Calculated properties

| compound | space group | functional | remark | result |
|---|---|---|---|---|
| Al₃O₆Y | R3̄ | DFT-LDA | - | hole mass (harmonic mean over directions) 1.334 m_e |
| AlF₆Y | Fm3̄m | HSE06 hybrid DFT | doubtful | hole mass (harmonic mean over directions) 3.753 m_e |
| H₅K₂Na₃ | C2/m | DFT (PBEsol) | - | hole mass (harmonic mean over directions) 2.022 m_e; shear modulus (Hill average) 14.01 GPa; Young's modulus (Hill average) 33.60 GPa; Poisson's ratio (Hill average) 0.199; longitudinal speed of sound in a polycrystal 5.014 km/s |
| SrSnSb2O8 | C2/m | r²SCAN+D3(BJ)-ATM | doubtful | hole mass (harmonic mean over directions) 2.682 m_e |
| O₇Si₂SrZr | C2 | optB88-vdW | - | hole mass (harmonic mean over directions) 2.748 m_e |
| InK₂LuO₄ | P2/m | r²SCAN+D3(BJ) | doubtful | hole mass (harmonic mean over directions) 1.672 m_e |
| Br₄LiNaSr | Cm | PBEsol+D3 | - | hole mass (harmonic mean over directions) 1.340 m_e |
| AlGaS₂SeTeZn | P1 | HSE06 hybrid DFT | doubtful | hole mass (harmonic mean over directions) 0.784 m_e |
| CdK₂STe₃Th | Pm | r2SCAN meta-GGA | - | hole mass (harmonic mean over directions) 0.682 m_e; highest zone-centre vibration of the computed cell 359.3 cm⁻¹ |
| GePtS | P2₁3 | optB88-vdW | - | hole mass (harmonic mean over directions) 0.356 m_e; highest zone-centre vibration of the computed cell 329.4 cm⁻¹ |
| K₂LiNaSe₄Zn₂ | C222 | r2SCAN meta-GGA | doubtful | hole mass (harmonic mean over directions) 0.935 m_e |
| O₄SbY | P2₁/c | r2SCAN meta-GGA | - | hole mass (harmonic mean over directions) 2.564 m_e |